cubic ordered Mg0.125Zn0.875Se [No. 216], Ir atom occupying a Mg lattice site, ordered alloy, at the chemical-potential limit that minimizes the defect formation energy, μ_Ir = 0 eV and μ_Mg = -2.32 eV referenced to the elements | r2SCAN with HSE06 band edges (remark: the defect may not keep this charge in a larger cell; not checked against measurements) | energy of formation for net charge -2 with the electron chemical potential at the VBM 7.36 eV
hexagonal tantalum diboride (TaB2) [No. 191], Cr interstitial | optB86b-vdW on r2SCAN geometries (remark: not checked against measurements; it pushes an atom of B off its site) | solution energy of Cr relative to bulk Cr 6.40 eV
inward diffusion of H at the Si/Ti-terminated Ti5Si3(0001) surface, the most weakly bound atom of an adsorbed layer of 10.4 H atoms/nm² (5 per cell), with the others left on the surface, from its most stable site up to 2.15 Å deep to that 2.15 to 4.3 Å deep | rev-vdW-DF2 (remark: not checked against measurements) | E_a (overall, without ZPE) 0.33 eV | zero-point energy (ZPE) contribution to the activation barrier 0.03 eV | frequency factor at 300 °C 8e+12 s⁻¹
OH-terminated 4H-SiC(0001), one OH per outermost Si atom, ordered monolayer of the silanetriol C10H7F17O3Si (O-H* + R-Si(OH)3 → O-Si(OH)2R* + H2O, R = 1H,1H,2H,2H-perfluorodecyl), 2.44 molecules per square nanometre, with 1 in the computational cell | rev-vdW-DF2 (remark: on the hexagonally stacked one of this polytype's two terraces; the silanes aren't cross-linked) | n(gauche) for the tail bonds 0 per cell | mean number of adsorbate–substrate bonds 1 per molecule | Si–O adsorption bond length (Si of the molecule, O of the surface) 1.63 Å
NH4⁺-assisted Si–Ge cleavage by aqueous HF2⁻ in the SiH3-GeH3 model of SiGe, with 3 extra water molecules treated explicitly, 1 mol L⁻¹ preassembled etchant, via an associative pathway | LC-ωPBE-D3(BJ)/SMD//B3LYP-D4 (remark: this method missed its lab check; no saddle was found, so a constrained structure stands in for it) | ΔG of TS2 vs. separated reactants (Si–Ge cleavage, 25 °C) 102.7 kJ/mol
hydroxylated monoclinic HfO2(-111) slab carrying 2.3 bridging and 2.3 terminal OH groups per square nanometer, band of the bend of OH bonded to two Hf (the lower in wavenumber of 2 such; 2 modes per cell) at the reacting site before the step O-H* + ZrCl4 → O-ZrCl3* + HCl, lateral cell size 1.3 nm² | r2SCAN+rVV10 (remark: such values missed their lab check in r2SCAN+rVV10) | harmonic wave number of the lowest-energy mode in the band 925 cm⁻¹ | maximum harmonic wavenumber among the band's modes 946 cm⁻¹
pristine RuAl(110), ordered monolayer of the sulfonic acid C4H10O3S (R-SO3H → RSO3* + ½ H2, R = butyl) | rev-vdW-DF2 (remark: not checked against measurements; r2SCAN+rVV10's magnetism here may be an artefact; a small difference, which magnifies errors) | reaction energy per additional molecule as coverage goes from 3.19 to 3.99 nm⁻² (negative if favourable) -1.8 eV
the reaction OH* → H* + O* on Al/Rh-terminated RhAl(110) precovered with 5.9 Al(CH3) per nm², 1.01 nm² cell | harmonic transition-state theory on optB88-vdW//rev-vdW-DF2 (remark: the same calculation in rev-vdW-DF2 missed its lab check on clean surfaces' barriers; an adsorbed state may be short-lived; the layer rearranges into a higher form than its reference, and a lower one may exist; only an estimate, as no saddle converged) | log10 k_b (s⁻¹ per site, unit coverages) at 300 °C 10.1
shorted Hf0.5Zr0.5O2-based FeCAP (Pca21 phase, (111) orientation) with Ir(111) electrodes, 6 cation planes thick, ordered alloy, fcc Ir strained to fit the film, abrupt single-domain model, polarization counted from cubic fluorite, with 1/2 O added and 1/2 H added for each outermost cation at its top interface, polarized away from the top interface | PBEsol on r2SCAN+rVV10 geometries (remark: not checked against measurements) | E_z in the film (+z along the out-of-plane polarization) -1.5 MV/cm
zinc blende gallium phosphide, complex of a S atom occupying a P lattice site and a S atom occupying a P lattice site, charge +1, spin 1/2, about C2v symmetry, nucleus: P with 4 Ga at 2.35 to 2.36 Å, 9.7 Å from the atom with the most spin, mean of 4 alike | DD-PBE0 on HSE06 geometries (remark: this charge is never the stable one; the isotropic part lacks core polarization) | isotropic hfcc a(³¹P) 9.44 MHz | b(³¹P) (A∥ = a + 2b) 0.22 MHz
Ca-doped polar orthorhombic Hf0.5Zr0.5O2 (Pca2₁) with Ca on 6.25% of cation sites and charge-compensating vacancies on 3.12% of O sites, (111) film, 0% biaxial strain, Hf15Zr15Ca2O62 SQS cell, homogeneous polarization switching via the tetragonal phase | r2SCAN (remark: not checked against measurements; the tetragonal structure is distorted) | polarisation switching barrier 47.1 meV per formula unit | reaction energy of polarization switching, E_final − E_initial, without dopant rearrangement 39.2 meV per formula unit | c-axis spontaneous polarization, half the polarization change on switching 42.4 μC/cm²
Y/Ti co-doped HfO2 (12.5/6.25 cat.%, antipolar o-phase, Pbca) with 3.12% of its O sites vacant for charge balance, no applied stress, one SQS realization with cell contents Hf26Y4Ti2O62 | r2SCAN+rVV10 (remark: not checked against measurements; the polar phase is strongly distorted) | relative energy (polar Pca2_1 phase = 0) -10.4 meV per formula unit